Calculated properties

When KBrCl6 (C2/m) is calculated with DFT (PBEsol), the length of lattice vector a is 7.824 angstrom, the lattice parameter b is 11.39 angstrom, the cell parameter along the c axis is 5.738 angstrom, the mass per unit volume is 2.294 g/cm3, the nearest-neighbor distance averaged over all atoms is 2.313 angstrom and the angle β between the conventional lattice vectors a and c is 110.0 deg.
When NbOBr2 (C2) is calculated with r2SCAN+D3(BJ), the E_form is -1.93 eV per atom.
When HgSnZn2Te4 (C2/m) is calculated with MACE-MPA-0 (machine-learned potential) (remark: without LO-TO splitting), the maximum zone-center phonon frequency (no LO-TO splitting) is 121 cm-1.
We ran hybrid DFT (HSE06) on FeBi2O6 (Pnnm) (at 5 GPa) and found that its maximum local spin moment is 2.043 Bohr magnetons.
When Ag3Au3O4 (R-3m) (+1.2% uniaxial strain along [0001]) is calculated with DFT-LDA, the calculated Eg is 0.00 eV.
When BaMg2Ni3 (P4/mmm) is calculated with hybrid DFT (HSE06) (remark: without LO-TO splitting), the maximum zone-center phonon frequency (no LO-TO splitting) is 302 cm-1.
When C7H4Cl2O (P21) (+3% biaxial strain in the (001) plane) is calculated with HSE06+D3 (remark: doubtful: the result may have an error that comes from the set-up or the analysis), the conduction-band effective mass is 4.38 mₑ.
We ran DFT (r2SCAN) on CoNiSn2 (P21/m) and found that its mass per unit volume is 9.066 g/cm3, its nearest-neighbor distance averaged over all atoms is 2.523 angstrom, its length of lattice vector a is 5.202 angstrom, its lattice parameter b is 3.502 angstrom, its cell parameter along the c axis is 7.142 angstrom and its angle β between the conventional lattice vectors a and c is 91.41 deg.